Calculations on AgCuS(010) (Cmcm) with a PbTiO₃(100) (P4mm) overlayer with r2SCAN+rVV10 yield a work of separation of 0.496 J/m², a shortest distance across of 2.58 Å and an interface dipole of 0.675 eV.